Calculated properties

PdTeO₃ (C2/m) by r²SCAN+rVV10 => monolayer thickness t (top to bottom atomic plane) 4.71 Å, bulk layer spacing d 6.54 Å, shortest interlayer contact 2.96 Å
zincblende Si₀.₅Ge₀.₅ (F4̄3m), Fᵢ–Oᵢ, an ordered alloy by HSE06 => transition level (+/-) above Ev 0.43 eV, transition level (+/-) below Ec 0.67 eV